Q: What does DFT-PBE give for NbSSe [P6̄m2]?
A: The density of states within about 0.2 eV of the Fermi level is 0.893 states/eV per atom.

Task: estimate the DFT-PBEsol result for TaNbCo6 [P-6m2] (+1.2% uniaxial strain along [1-100]).
Answer: density of states within about 0.2 eV of the Fermi level 0.960 states/eV per atom, energy relative to the unstrained cell 1.738 meV/atom and uniaxial stress, positive in tension 4.064 GPa

Task: estimate the DFT-PBE result for Co₂CuNi [Cmmm].
Answer: density of states within about 0.2 eV of the Fermi level 1.123 states/eV per atom, mean Fermi velocity 2.682 10⁵ m/s, spin polarisation near the Fermi level -71.15 % and largest spin moment on one atom 1.659 μB

Task: estimate the DFT-PBEsol result for La₂CdPb [Amm2].
Answer: density of states within about 0.2 eV of the Fermi level 1.374 states/eV per atom and mean Fermi velocity 1.859 10⁵ m/s

Task: estimate the DFT (LDA) result for MoN [P63/mmc] (-1.6% biaxial strain in the (0001) plane).
Answer: density of states within about 0.2 eV of the Fermi level 0.380 states/eV per atom

Task: estimate the PBE+D3(BJ) result for Ag₂Pb₃ [P3̄m1].
Answer: density of states within about 0.2 eV of the Fermi level 0.466 states/eV per atom

Task: estimate the revPBE result for Sr₂PdZnSi₆ [Cm] (5 GPa).
Answer: density of states within about 0.2 eV of the Fermi level 0.233 states/eV per atom

Q: What does DFT-PBEsol give for Hf₂Au₃Ga₃ [Amm2] (-0.8% uniaxial deformation along [001])?
A: The density of states within about 0.2 eV of the Fermi level is 0.506 states/eV per atom, the energy relative to the unstrained cell is 0.403 meV/atom and the uniaxial stress, positive in tension is -0.866 GPa.

Q: What does LAK give for TiNbO₄ [I4̄m2] (+3.6% equibiaxial strain in (001))?
A: The density of states within about 0.2 eV of the Fermi level is 0.359 states/eV per atom, the spin polarisation near the Fermi level is 75.31 % and the largest spin moment on one atom is 0.511 μB.

Task: estimate the vdW-DF-C09 result for MgPd₃ [Cmmm] (remark: doubtful: the average over energy may be far from the value at the Fermi level itself, and can even change the other way).
Answer: density of states within about 0.2 eV of the Fermi level 0.645 states/eV per atom and mean Fermi velocity 4.363 10⁵ m/s

Task: estimate the DFT-PBEsol result for TaCoAl [Cmmm] (at 3 GPa).
Answer: density of states within about 0.2 eV of the Fermi level 0.775 states/eV per atom

Task: estimate the rSCAN result for NbWS₂Se₂ [P6̄m2].
Answer: density of states within about 0.2 eV of the Fermi level 0.436 states/eV per atom

Q: What does DFT-PBE give for Ca₂Hg₃Ge [R3̄m] (+3% uniaxial deformation along [112̄0])?
A: The density of states within about 0.2 eV of the Fermi level is 0.498 states/eV per atom, the energy relative to the unstrained cell is 2.600 meV/atom and the uniaxial stress, positive in tension is 1.033 GPa.

Task: estimate the rSCAN result for a two-dimensional (2D) nanosheet of niobium diselenide (-2.4% in-plane uniaxial strain perpendicular to the shortest lattice vector).
Answer: density of states within about 0.2 eV of the Fermi level 0.841 states/eV per atom

Q: What does DFT-PBEsol give for Nd₂Li₃Ag [R3̄m] (uniaxial [0001] strain of +3%, laterally clamped) (remark: doubtful: the cells may be in different spin or electronic states, so their differences needn't come from the stated change)?
A: The density of states within about 0.2 eV of the Fermi level is 2.646 states/eV per atom, the spin polarisation near the Fermi level is 73.15 %, the largest spin moment on one atom is 3.413 μB and the energy relative to the unstrained cell is 0.087 meV/atom.

Task: estimate the DFT-PBEsol result for PtSnWSe6 [P3m1] (at 1 GPa).
Answer: density of states within about 0.2 eV of the Fermi level 0.198 states/eV per atom